Calculated properties

With RPBE//r²SCAN+rVV10, we obtain for the reaction Si4H10(g) → Si2H5* + Si2H5* (dissociative adsorption; Si2H5 goes to the Si rest atom and Si2H5 to the Si adatom) at an adatom and the nearest rest atom (bare Si and bare Si) on bare Si(111)-(2×2) surface with adatoms (lateral cell area of 1.54 nm²) (remark: not checked against measurements) a precursor-state adsorption energy before reaction (negative = bound) of 0.33 eV and an overall reaction energy, from the separated reactants to the product of -1.36 eV. With HSE06-D3(BJ)//r²SCAN+rVV10, we obtain for the etch step (*O)3SiF + H2O(g) → (*O)2SiF(OH) + *OH (H2O breaking the Si-O back bond) on α-quartz SiO2(10-10) with 7.6 vicinal silanols per nm² (1.31 nm² cell) (remark: not checked against measurements) an adsorption energy of the pre-reaction complex (negative if exothermic) of -0.77 eV, an energy of the product state with respect to the non-interacting reactants of -0.22 eV and a ΔE_r for the best of the sites examined (separated reactants to product) of -0.37 eV. Calculations on the etch step (*Ge)2(*GeH)Ge(OH) + HCl(g) → (*Ge)2GeCl(OH) + *GeH2 (HCl breaking the Ge-Ge dimer bond) on (OH + H)/Ge(100)-(2×1) (one pair on each dimer, every OH on the same side of the row) (Ge with initial-state bonds to O at 1.80 Å and to Ge at 2.44, 2.45 and 2.51 Å, 2.51 Å bond cleaving, in a 1.28 nm² cell) with RPBE//r²SCAN+rVV10 (remark: not checked against measurements; a proton is already shared or passed in the adsorbed state) yield an adsorption energy of the pre-reaction complex (negative if exothermic) of -0.14 eV. Calculations on the etch step NF3(g) → 2 F (each on 1 Al) + NF (on 2 Al and 2 O), with the surface's Al-O formed, and Al-O parted (NF3 breaking its N-F bond) on amorphous Al2O3 with no adsorbates or capping groups (1.11 nm² slab model) with RPBE//r²SCAN+rVV10 (remark: not checked against measurements; one patch of a glass that a learned potential made) yield an adsorption energy of the pre-reaction complex (negative if exothermic) of 0.02 eV and an energy of the product state with respect to the non-interacting reactants of -3.25 eV. Calculations on the etch step (*Ge)2(*SiH)Ge• + CH3Cl(g) → (*Ge)2(*SiH)GeCl + CH3(g) (the dangling bond taking Cl from CH3Cl) on H-terminated Si0.5Ge0.5(100)-(2×1) with one H per dimer atom (1.22 nm² slab model) with RPBE//r²SCAN+rVV10 (remark: not checked against measurements; one random arrangement of the alloy) yield an adsorption energy of the pre-reaction complex (negative if exothermic) of 0.19 eV, an energy of the separated products relative to the separated reactants of 0.18 eV, a reaction energy ΔE_r (free reactants to adsorbed products, desorption excluded) of 0.23 eV and an E_des of the gaseous product of -0.04 eV. With r²SCAN+rVV10, we obtain for the reaction N-H* + SiHMe(OEt)2 → N-SiHMe(OEt)* + EtOH (first ligand exchange) on β-Si3N4(0001) functionalized with 6.0 NH2 and 6.0 NH per square nanometer (lateral cell size 1.50 nm²) (remark: not checked against measurements) an energy of adsorption of the unreacted species (exothermic taken as negative) of -0.72 eV, an energy of the separated products relative to the separated reactants of 0.09 eV, a ΔE from infinitely separated reactants to infinitely separated products for the best of the sites tested of 0.00 eV, an energy of reaction with all products still adsorbed, relative to the isolated reactants of -0.15 eV and an energy required to desorb the gaseous product of 0.24 eV. With RPBE//r²SCAN+rVV10, we obtain for the reaction O-H* + InCl3 → O-InCl2* + HCl (first ligand exchange) on hydroxylated monoclinic HfO2(-111), with 2.3 terminal OH and 2.3 bridging OH per nm² (lateral cell size 1.31 nm²) (remark: not checked against measurements) an energy of adsorption of the unreacted species (exothermic taken as negative) of -0.85 eV, an energy of the separated products relative to the separated reactants of 0.56 eV, a ΔE from infinitely separated reactants to infinitely separated products for the best of the sites tested of -0.08 eV, an energy of reaction with all products still adsorbed, relative to the isolated reactants of 0.52 eV and an energy required to desorb the gaseous product of 0.04 eV.